Computed values

Y<sub>6</sub>GeTe<sub>3</sub>Se<sub>2</sub> (010) surface [C2/m, no. 12], 12.4 Å thick film
functional: r²SCAN
density of states within about 0.2 eV of the Fermi level: 0.567 states/eV per atom

MgScCu<sub>4</sub> [F-43m, no. 216]
functional: LDA
density of states within about 0.4 eV of the Fermi level: 0.495 states/eV per atom

InGeI<sub>3</sub> (110) surface [Cmcm, no. 63], 8.3 Å thick film
functional: MACE-MPA-0 (machine-learned potential)
surface energy: 0.06 J/m2

V<sub>2</sub>RhPt<sub>3</sub> [Pmm2, no. 25]
functional: GGA-PBEsol
density of states within about 0.2 eV of the Fermi level: 0.801 states/eV per atom
shear modulus (Hill average): 123.5 GPa
Young's modulus (Hill average): 322.4 GPa
Poisson's ratio (Hill average): 0.305
longitudinal speed of sound in a polycrystal: 5.304 km/s
transverse speed of sound in a polycrystal: 2.809 km/s

tungsten ditelluride [P-6m2, no. 187], isolated sheet, 3-layer-thick film
functional: r2SCAN+rVV10
cleavage energy: 0.39 J/m2

GdH2O2Cl [P21/m], Hf substituting for Gd, 1 in 4
functional: HSE
remark: doubtful: it includes the strain energy of another functional's geometry
substitution energy: 3.10 eV

Ag<sub>2</sub>Cu<sub>3</sub>, thin film exposing the (101) face, thickness: approx. 8 Å
functional: GGA-PBEsol
density of states within about 0.2 eV of the Fermi level: 0.349 states/eV per atom

Mo<sub>3</sub>GaSe<sub>3</sub> [P6<sub>3</sub>/m, no. 176], Pb-for-Ga substitution (Pb<sub>Ga</sub>), 1 of 4 replaced
functional: HSE
remark: doubtful: it includes the strain energy of another functional's geometry
substitution energy: 0.29 eV

Hf<sub>3</sub>Zr<sub>2</sub>TiN<sub>6</sub> [P-3m1, no. 164], C-for-N substitution (C<sub>N</sub>) (site 2 of 3), 1 of 24 replaced
functional: r2SCAN+D3(BJ)
remark: doubtful: it includes the strain energy of another functional's geometry
substitution energy: 1.46 eV

H<sub>8</sub>N<sub>2</sub>IBr [P4mm, no. 99]
functional: r2SCAN+D3(BJ)
volume: 12.2 Å³/atom

Pt<sub>4</sub>AuCu (110) surface [P4/mmm, no. 123], 7.8 Å thick film
functional: r2SCAN+SOC
density of states within about 0.2 eV of the Fermi level: 0.999 states/eV per atom

Ga<sub>7</sub>Te<sub>10</sub> [R32, no. 155], Cr-for-Te substitution (Cr<sub>Te</sub>) (site 5 of 5), 1 of 20 replaced
functional: GGA-PBEsol
net spin moment of the cell: 4 μB
largest spin moment on one atom: 3.606 μB

CaBi<sub>2</sub>O<sub>4</sub> (001) surface [C2/m, no. 12], 18.3 Å thick film
functional: OFR2
calculated band gap: 2.03 eV

AlSiO<sub>3</sub> (10-10) surface [P-31m, no. 162], 16.4 Å thick film
functional: rev-vdW-DF2
ionization energy: 6.12 eV

Nb3WMo4 [P4/mmm], Bi substituting for W, 1 in 4
functional: optB88-vdW
density of states within about 0.4 eV of the Fermi level: 0.691 states/eV per atom

Nb<sub>4</sub>B<sub>2</sub>SnP [P-6m2, no. 187], neutral native Sn interstitial (Sn<sub>i</sub>), 32 atoms/cell
functional: LAK
density of states within about 0.4 eV of the Fermi level: 0.420 states/eV per atom